Simulation summary

[r2SCAN+rVV10] Si(100)-(2×1):Cl with one Cl on each dimer atom, etch step (*Si)2(*SiCl)Si• + SF4(g) → (*Si)2(*SiCl)SiF + SF3(g) (the dangling bond taking F from SF4), cell area 1.18 nm²: Si-F separation at the saddle point (bond formed in the reaction) = 2.17 Å, r(F-S) at the TS, bond broken = 1.88 Å, lower bound for the TS imaginary mode (magnitude) = 195 cm-1
[ωB97M-V/SMD//B3LYP-D4 with no outer waters] the aqueous equilibrium [WO2(OH)2(H2O)2] + C2H5NO2 ⇌ [WO2(C2H4NO2)(OH)(H2O)] + 2 H2O, ligand, in any protonation state: glycinate (remark: not checked against measurements, and ωB97M-V/SMD's mean absolute error on binding constants is 8.1 log units): logarithm of the equilibrium constant (log_10 K) at 25 °C = 4.3, standard Gibbs energy of reaction (Δ_rG°) at 25 °C = -24.3 kJ/mol
[ωB97M-V without VV10//ωB97X-D3(BJ)] gaseous IrClBr, name: bromochloroiridium: magnitude of the dipole moment = 0.42 D
[RPBE//rev-vdW-DF2] Ta(NH)I₂(ads) → TaI₂(ads) + NH(ads) on ε-TaN(10-11) (N termination) (remark: this method puts whole depositions too far uphill): ΔE of reaction with adsorbates at infinite separation = 0.61 eV